## interstitial H in a-InGaZnO4 at a reduced density of 5.24 g/cm³, N = 4 sites, environment 1 In + 1 Zn, mean
hybrid DFT (HSE06) results
remark: a learned potential made the glass; probably too shallow; leaves out levels buried in the valence band
E_KS(H, occupied) − E_C at charge state -1: -1.93 eV